Computed values

Q: What does r²SCAN give for an O atom (bonded to 1 In, 2 Ga and 1 Zn; 3.35 Å from the defect) at interstitial H (charge +1; as a hydroxyl; nearest metals Ga at 2.4 Å, Ga at 2.5 Å, In at 2.7 Å, Ga at 2.9 Å and Ga at 3.0 Å) in amorphous oxide with a metal composition of In:Ga:Zn = 2:3:1 (remark: not checked against measurements; a learned potential made the glass; without the cell's charged background, about 0.2 eV higher per unit of positive charge; with the core hole its sign may differ)?
A: The initial-state O 1s binding-energy shift (relative to its element's mean in the defect-free film) is 0.27 eV and the initial-state O 1s binding-energy shift (relative to the same atom without the defect) is 0.30 eV.

Task: estimate the r²SCAN ΔSCF on r²SCAN+rVV10 geometries result for an O atom (in C10H10O3Y; bonded to 2 O) of the adsorbed product of the step O-Y(C5H5)2* + O3 → O-Y(C5H5)(C5H5O3)* (earlier: YCp3 binds at O-H and loses Cp as CpH) on α-cristobalite SiO2(101) with 4.9 single silanols per nm² (coverage 0.61 per nm²) (remark: not checked against measurements; the product may have lower forms).
Answer: initial-state part of the O 1s shift (relative to O bonded to 2 O in gaseous O3) -4.93 eV

Q: What does r²SCAN give for N on S's site next to a vacancy of S in 2H-WS2 (space group P63/mmc) (2H polytype, at the measured lattice, charge +1, C3v symmetry, local vibrational mode: the 2nd highest of 2)?
A: The harmonic wavenumber is 496 cm-1 and the harmonic wavenumber (¹⁵N in place of ¹⁴N at the defect's N) is 484 cm-1.

Q: What does r²SCAN+rVV10 give for a supported Sn_6 cluster on bare GaAs(110) (prior to any reaction with the substrate) (remark: this method missed its lab check; the flat form isn't level)?
A: The energy of the heaped or upright form less the flat-lying form is 0.21 eV.

Q: What does r²SCAN+rVV10 give for a rearranged form of fluorinated α-Al2O3(1-102), with terminal F and bridging F, after replacing 3.3 O per nm² by 2 F each (1.22 nm² cell) (remark: a rebuilt layer, which a real surface needn't reach)?
A: The number of broken back bonds in the cell is 11.

Task: estimate the r²SCAN with semicore states result for an O atom (bonded to 3 In and 1 Zn at 2.01 to 2.24 Å) in amorphous oxide with a metal composition of In:Ga:Zn = 2:1:2 (melt-quench model no. 6, without defects) (remark: such values missed their lab check; a learned potential made the glass; the sign means little, as η is near 1).
Answer: quadrupole coupling C_Q of ¹⁷O -2.33 MHz

Task: estimate the RPBE//rev-vdW-DF2 result for the bond-breaking step that turns adsorbed CoI$_2$ into adsorbed CoI plus iodine adatom on Co/Si-terminated CoSi$_2$(110) (remark: this method puts whole depositions too far uphill).
Answer: reaction energy (each species adsorbed separately) -0.99 eV

Q: What does HSE give for a Ge vacancy near the interface of SiO2 on Ge(001) (7.7 Å into the Ge from interface 1, at a site bonded to 4 Ge, Fermi level at the VBM of Ge, against Ge) (remark: one site in one model; not converged with the cell's size; not checked against measurements)?
A: The formation energy (charge +1) is 3.60 eV, the formation energy (charge 0) is 3.28 eV, the formation energy (charge -1) is 3.25 eV, the formation energy (charge -2) is 3.39 eV and the formation energy (charge -3) is 4.05 eV.

Task: estimate the rev-vdW-DF2 result for the band of the antisymmetric Si-C stretch of CH3 bonded to Si (mixed with the rock of CH3 bonded to Si; 2 modes per cell) at the reacting site after the step O-H* + SiMe3(NMe2) → O-SiMe3* + HNMe2 on hydroxylated (0001) surface of hexagonal La$_2$O$_3$ with 10.0 OH groups per square nanometer (1.2 nm² supercell) (remark: not checked against measurements; one of several forms of this termination; the product may have lower forms).
Answer: infrared intensity (per cell, field normal to the surface) 0.2 km/mol

Task: estimate the HSE result for the silicon–sulfur complex (Si$_\text{Hf}$–S$_\text{O}$) in monoclinic HfO$_2$ (charge +1, spin 1/2, on the O site with 4 Hf at a mean 2.20 Å, about C1 symmetry, nucleus: Si with 4 O at 1.66 to 1.83 Å and 1 S at 2.18 Å, part of the defect, 2.18 Å from the atom with the most spin) (remark: this charge is never the stable one).
Answer: net spin on the atom (in its Voronoi cell) -0.005 electrons, net s spin on the atom (in its PAW sphere) -0.001 electrons, net p spin on the atom (in its PAW sphere) -0.002 electrons and net d spin on the atom (in its PAW sphere) -0.001 electrons

Q: What does r²SCAN + T-matrix and Boltzmann transport give for an arsenic dopant on an oxygen site in baddeleyite (ZrO$_2$) (mean over crystal directions, 1×10²⁰ cm⁻³ defects of net charge +5, arsenic displaced on relaxation to a quasi-interstitial position by the empty threefold oxygen site, scattering by free electrons and holes omitted) (remark: this method missed its lab check on dopants that give free carriers; the host's anharmonic force constants fit less well than usual)?
A: The lattice thermal conductivity at 300 K (with only the defect's mass change) is 9.97 W/(m K).

Task: estimate the ωB97X-D3(BJ) result for the gas-phase oxidative addition Rh(C2H4)Cp + HF → RhH(C2H4)CpF.
Answer: reaction entropy at 298 K and 1 bar -141.6 J/(mol K) and zero-point contribution to the reaction enthalpy 8.4 kJ/mol